{"compound": "Ti5Al2C3", "space_group": "R-3m", "system": "interstitial Se", "method": "DFT (r2SCAN)", "ΔM_tot of the cell on adding one Se atom [Bohr magnetons]": 0.00}
{"compound": "orthorhombic HfTaN2", "space_group": "Pbcm, No. 57", "system": "Se interstitial", "method": "DFT (r2SCAN)", "ΔM_tot of the cell on adding one Se atom [Bohr magnetons]": 0.00}
{"compound": "orthorhombic IrGe", "space_group": "Pnma, No. 62", "system": "Se interstitial", "method": "DFT (r2SCAN)", "ΔM_tot of the cell on adding one Se atom [Bohr magnetons]": 0.00}
{"compound": "orthorhombic Ni5Si2", "space_group": "Cccm, No. 66", "system": "Se interstitial", "method": "DFT (r2SCAN)", "ΔM_tot of the cell on adding one Se atom [Bohr magnetons]": 0.00}
{"compound": "Ti2InN MAX phase", "system": "Se interstitial", "method": "DFT (r2SCAN)", "ΔM_tot of the cell on adding one Se atom [Bohr magnetons]": 0.00}
{"compound": "orthorhombic NiGe2", "space_group": "Cmce, No. 64", "system": "Se interstitial", "method": "DFT (r2SCAN)", "ΔM_tot of the cell on adding one Se atom [Bohr magnetons]": 0.00}
{"compound": "rhombohedral Mn3CoSi4", "space_group": "R3, No. 146", "system": "Se interstitial", "method": "DFT (r2SCAN)", "ΔM_tot of the cell on adding one Se atom [Bohr magnetons]": -4.33}